DFT results

Task: estimate the r2SCAN+rVV10 result for a shorted metal-ferroelectric-metal structure of Pca2_1 Hf<sub>0.5</sub>Zr<sub>0.5</sub>O<sub>2</sub>(001) with Ti-terminated TiN(111) as top and bottom electrodes (8 cation planes thick, ordered alloy, rock-salt TiN strained to fit the film, abrupt single-domain model, polarization counted from cubic fluorite, with Ti in place of all the outermost cations at its top interface, polarized away from the top interface, at the interface that the polarization points away from) (remark: not checked against measurements; the film became distorted at an interface).
Answer: interfacial O–Ti contact density (O in the film, Ti in the electrode) 22.7 per nm², shortest distance from a film oxygen atom to an electrode titanium atom 2.03 Å, mean interfacial bond length between film O and electrode Ti 2.09 Å, Ti(film)–Ti(electrode) contacts per unit interface area 22.7 per nm², smallest d(Ti–Ti) between film and electrode 2.85 Å and mean interatomic distance for film–electrode Ti···Ti contacts 3.36 Å